Calculated properties

formula & space group & functional & electron effective mass along b [mₑ] & a-axis electron effective mass [mₑ] & electron effective mass along c [mₑ] \\
\hline
Sn$_3$O$_2$F$_2$ & Pnma & r²SCAN+rVV10 & 0.95 & 1.0 & 1.5 \\